First-principles data

formula	method	remark	result
homogeneous gas-phase silylation step NbF5 + SiH2Cl2 → Nb(SiHCl2)F4 + HF	r2SCAN-D4//ωB97X-D3(BJ)	not checked against measurements	ΔH_rxn at 298 K 168.6 kJ mol⁻¹
gas-phase reaction Bi(NHtBu)3 → Bi(NH2)(NHtBu)2 + Me2C=CH2	PBE0-D3(BJ)	not checked against measurements	enthalpy of reaction at 298 K 73.3 kJ mol⁻¹; reaction entropy at a temperature of 298 K and a pressure of 1 bar 199 J/(mol K)